First-principles data

V_Si close to the interface between pseudomorphic Ge and Si(001), 2.1 Å into the Si from interface 1, at a site bonded to 4 Si by HSE06 (remark: one site in one model; the defect moves or rebonds away from this site; this method missed its lab check) -> isotropic Si-29 hyperfine coupling of the atom with the most spin (charge state -1) -354.1 MHz